Calculated properties

compound; space group; case; method; remark; result
kesterite BeCu2SnSe4; -; Ni_Cu center (site 1 of 2), 1/8 substitution; PBEsol; -; "net spin moment of the cell 1.071 μB; largest spin moment on one atom 0.628 μB"
rhombohedral K2PbHgCl6 (potassium lead mercury chloride); R3, no. 146; Sr_K center (site 2 of 2), 1/6 substitution; r2SCAN+rVV10; -; "net spin moment of the cell 1 μB; largest spin moment on one atom 0.412 μB"
tetragonal Sr2SnO4 (strontium tin oxide); P4_2/ncm, no. 138; Lu_Sn center, 1/4 substitution; PBEsol; -; "net spin moment of the cell 1 μB; largest spin moment on one atom 0.181 μB"
tetragonal Cu2CoSnSe4 (copper cobalt tin selenide); I-42m, no. 121; Ge_Sn center, 1/4 substitution; r2SCAN+rVV10; -; "net spin moment of the cell 0.000 μB; largest spin moment on one atom 2.296 μB"
trigonal KCrS2O8; P-3, no. 147; Cl_O center (4-fold site), 1/24 substitution; PBEsol; -; "net spin moment of the cell 10 μB; largest spin moment on one atom 2.536 μB"
ilmenite-type CuVO3; R-3; Bi substituting for V, 1 in 8; r2SCAN+rVV10; -; "net spin moment of the cell 2 μB; largest spin moment on one atom 0.392 μB"
trigonal Sn4PtS10 (tin platinum sulfide); P-3m1, no. 164; V_Sn^{0} center (site 1 of 2), 45 atoms/cell; HLE16; doubtful; "net spin moment of the cell 2.001 μB; largest spin moment on one atom 0.606 μB"
triclinic ZnTiO3 (zinc titanium oxide); P-1, no. 2; V_Zn^{0} center, 30 atoms/cell; PBEsol; -; "net spin moment of the cell 2 μB; largest spin moment on one atom 0.305 μB"
2H-SnS2; -; vanadium incorporated on the Sn sublattice, 1/9 substitution; optB88-vdW; doubtful; net spin moment of the cell 1 μB
monoclinic ordered Sc0.5Al0.5N; Pm, no. 6; V_Al^{0} center (site 4 of 4), 32 atoms/cell; WC; -; "net spin moment of the cell 2.959 μB; largest spin moment on one atom 0.699 μB"
rhombohedral RhBiS2 (rhodium bismuth sulfide); R-3m, no. 166; Mn_Rh center, x_Mn = 25%; PBEsol+SOC; doubtful; net spin moment of the cell 3.563 μB
cubic LiSr4Fe3O12 (lithium strontium iron oxide); Im-3m, no. 229; O_i^{0} center, 40 atoms/cell; HSE06; doubtful; net spin moment of the cell 20 μB
orthorhombic RbCuMnTe2 (rubidium copper manganese telluride); Imm2, no. 44; Te_Mn^{0} center, 30 atoms/cell; SOGGA; -; "net spin moment of the cell 5.001 μB; largest spin moment on one atom 3.944 μB"
orthorhombic Rb2As3 (rubidium arsenide); Fmmm, no. 69; V_Rb^{0} center (10-fold site), 30 atoms/cell; r2SCAN+rVV10; doubtful: the moment doesn't fit the electron count, so bands are partly filled on this k-mesh; "net spin moment of the cell 0.703 μB; largest spin moment on one atom 0.061 μB"
rhombohedral NaLiSn2Br6 (sodium lithium tin bromide); R3, no. 146; Na_Sn^{0} center (site 1 of 2), 30 atoms/cell; PBEsol; doubtful: the moment doesn't fit the electron count, so bands are partly filled on this k-mesh; "net spin moment of the cell 0.556 μB; largest spin moment on one atom 0.115 μB"
monoclinic Cd3AsCl2Br; Pm, no. 6; Te_Cl center (2-fold site), 1/8 substitution; r2SCAN; -; "net spin moment of the cell 1 μB; largest spin moment on one atom 0.567 μB"